Crystal	Symmetry	System	Method	Density of states within about 0.2 eV of the Fermi energy [states/eV per atom]
Sc<sub>2</sub>CoGa	-	film, in (110) orientation,, ~9 Å thick, outermost Ga replaced by Al	HSEsol	0.539
Ni<sub>7</sub>Al<sub>3</sub> (010) surface	C2/m	5.4 Å slab	PBEsol	0.886